First-principles data

r²SCAN run on Sc₂GaN₃ (P2₁/m, monoclinic), on the lattice of Sc2InN3 finished: mean distance to the nearest neighbour = 2.235 Å, mean distance from the Ga site to its 6 nearest neighbours = 2.255 Å
r2SCAN+SOC run on Ni₄Sn₅Ge₃ (P-43m, cubic), +2.4% uniaxial strain along [001], other dimensions held finished: density of states within about 0.4 eV of the Fermi level = 0.358 states/eV per atom, energy relative to the unstrained cell = 5.239 meV/atom, uniaxial stress, positive in tension = 3.790 GPa
PBEsol run on Sr₂RuGa (R3m, rhombohedral), +0.75% biaxial strain in the (0001) plane finished: density of states within about 0.2 eV of the Fermi level = 0.838 states/eV per atom, mean Fermi velocity = 3.456 10⁵ m/s, energy relative to the unstrained cell = 1.304 meV/atom, mean in-plane stress, positive in tension = 0.814 GPa
MACE-MPA-0 (machine-learned potential) run on LaIrGa₅ (P4/mmm, tetragonal) finished: lowest optical phonon at the zone centre (negative if imaginary) = 65.33 cm⁻¹
AM05 run on SnSi₄ (R-3m, rhombohedral) finished: volume = 22.8 Å³/atom
r²SCAN run on NaHf₂N₃ (P-3m1, trigonal), +1% biaxial strain in the (0001) plane, other dimensions held (remark: without LO-TO splitting) finished: highest zone-center phonon = 638 cm-1
PBEsol run on LaPt₂Ag₃ (P6/mmm, hexagonal) (remark: without LO-TO splitting) finished: highest zone-center phonon = 258 cm-1
PBEsol run on Sr4Br7Cl (P-43m) finished: formation energy = -2.33 eV/atom
PET-MAD-S 1.6 (machine-learned potential) run on NaMg₂AlS₄ (I-42m, tetragonal) finished: elastic constant C44 = 30.25 GPa, Poisson's ratio (Hill average) = 0.340, longitudinal speed of sound in a polycrystal = 6.068 km/s, transverse speed of sound in a polycrystal = 2.986 km/s, elastic Debye temperature = 352.1 K
r²SCAN run on CaNbP₂ (R-3m, rhombohedral) finished: density of states within about 0.2 eV of the Fermi level = 0.553 states/eV per atom, mean Fermi velocity = 3.921 10⁵ m/s, Drude plasma energy (mean over directions) = 4.001 eV, Drude plasma energy (in the basal plane) = 4.556 eV, Drude plasma energy (along c) = 2.551 eV, resistivity times mean free path, ρλ (mean over directions) = 14.01 10⁻¹⁶ Ω m²
r²SCAN run on rhombohedral double perovskite La₂MnNiO₆ finished: volume = 11.5 Å³/atom
PBEsol run on CsRbNa₂S₂ (P4mm, tetragonal) finished: bulk modulus = 24 GPa
PET-OMat-S (machine-learned potential) run on Li2Ga2SeTe3 (C2) (remark: without LO-TO splitting) finished: highest zone-center phonon = 324 cm-1
PBEsol run on Nb₃VMo₄ (P4/mmm, tetragonal) finished: lowest optical phonon at the zone centre (negative if imaginary) = 60.13 cm⁻¹
r²SCAN run on LuAgF₄ (P4/mmm, tetragonal) finished: calculated smallest direct gap = 2.988 eV
r²SCAN run on Ca₂ScS₃ (P-3m1, trigonal) finished: lowest optical phonon at the zone centre (negative if imaginary) = 137.2 cm⁻¹